DFT results

Crystal & Space group & Case & Method & Remark & Result \\
\hline
monoclinic hafnia & - & tungsten substituting for hafnium, charge -2, spin 1, about C1 symmetry, nucleus: Hf with 7 O at 2.04 to 2.32 Å, 2.87 Å from the atom with the most spin & PBEsol on HSE06 geometries & this charge is never the stable one & N↑ − N↓ in the atom's Voronoi cell -0.023 electrons \\
amorphous In-Ga-Zn oxide (In:Ga:Zn = 2:1:1) & - & In atom (bonded to 5 O; to 6 O without the defect; 3.83 Å from the defect) at interstitial H (charge -1; as H on metal; nearest metals In at 1.7 Å, Zn at 2.3 Å, Ga at 3.0 Å, In at 3.4 Å and In at 3.4 Å) & LAK on r2SCAN geometries & such values missed their lab check, which had only other elements; a learned potential made the glass; usually not the lowest form at this charge & ¹¹⁵In quadrupolar coupling constant C_Q 138 MHz \\
α-cristobalite SiO2 (101) with silanol number α_OH = 4.9 nm⁻² (single silanols) & - & Hf atom (in C3H9HfO3; bonded to 3 O, and to 2 O of the surface) of the adsorbed product of the step O-H* + Hf(OMe)4 → O-Hf(OMe)3* + MeOH, surface coverage 0.61 nm⁻² & r2SCAN+rVV10 & the product may have lower forms & Hf-O bond length (min) 1.89 Å; longest Hf–O bond length 2.03 Å; distance from Hf to the nearest surface O atom 1.95 Å; maximum Hf–O bond distance to the substrate 2.35 Å; Δz above the uppermost heavy atom of the adsorbate-free surface 1.2 Å \\
dissociative electron attachment to gas-phase ReCl3 yielding Cl⁻ and ReCl2 & - & - & PBE0-D3(BJ)//ωB97X-D3(BJ) & not checked against measurements & 0 K thermochemical threshold energy -0.19 eV \\
an intermediate of the gas-phase ligand exchange CuI + AlCl3 → CuCl + AlCl2I & - & singlet, with both the old and the new bonds & ωB97X-D3(BJ) & - & relative entropy at 298 K and 1 bar (vs. separated reactants) -143.5 J/(mol K); Hirshfeld charge of the first reactant fragment 0.28 e \\
intermediate of the gas-phase ligand exchange MoH2Cp2 + Al(CH3)3 → MoH2(CH3)Cp + Al(CH3)2Cp & - & S = 0, new bonds formed and old bonds not yet broken & ωB97X-D3(BJ) & - & relative entropy at 298 K and 1 bar (vs. separated reactants) -173.5 J/(mol K); internuclear distance R(Mo–Al) of the additional bond between the two reactant fragments 2.92 Å; Mayer bond order (MBO) of the additional Mo–Al bond linking the reactants 0.20; Hirshfeld charge of the first reactant fragment 0.14 e \\
bare Al(111) & - & B atom (bonded to 3 Cl, and to Al of the surface) of intact adsorbed BCl3, coverage 0.91 per nm² & r2SCAN+rVV10 & - & B-Cl bond length (min) 1.80 Å; longest B–Cl bond length 1.95 Å; B(adsorbate)-Al(surface) bond distance 2.22 Å; Δz above the uppermost heavy atom of the adsorbate-free surface 2.3 Å \\
periclase (magnesia) & - & vanadium substituting for magnesium & DD-RSH-CAM & this method missed its lab check on levels & 300 K emission peak width (FWHM) for capture of a VBM hole by the 0 charge state 0.81 eV \\
gas-phase reaction H2O + SiCl(OSiH3)3 → HCl + Si(OH)(OSiH3)3 & - & second reactant: a molecular model of a chloride; surface modeled: silica & PW6B95-D3(BJ)//ωB97X-D3(BJ) & not checked against measurements & enthalpy of the singlet transition state relative to the separated reactants at 298 K 62.9 kJ mol⁻¹ \\
Al3 cluster adsorbed on Si(111) with 1 ML H (H to top Si atom ratio of 1:1) & - & most stable 3D or vertical isomer & r2SCAN+rVV10 & - & shortest Al-Al internuclear distance in the cluster 2.49 Å; shortest adsorbate–H(surface) distance 1.85 Å; m_s of the cluster (Hirshfeld, net) 0.9 μ_B; adhesion energy from a single-point free-cluster reference at the supported geometry (positive if bound) 0.63 eV \\
Si-doped polar orthorhombic Hf0.5Zr0.5O2 (Pca2₁) with Si on 6.25% of cation sites & - & (001) film with ε_xx = ε_yy = -3% in the film plane, one quasirandom Hf15Zr15Si2O64 supercell, monodomain, index 1 for the long axis, index 3 for the polarization direction relative to fluorite & r2SCAN+rVV10 & not checked against measurements; functionals disagree widely & e33 piezoelectric coefficient -0.09 C m⁻² \\
α-SnO & P4/nmm & S on O's site, with the pure elements as reservoirs & HSE & an unsure finite-size correction; not checked against measurements & formation energy with the Fermi level at midgap 3.21 eV; stable charge state q at midgap E_F 0.00 e; formation energy at the VBM for charge state 0 3.21 eV \\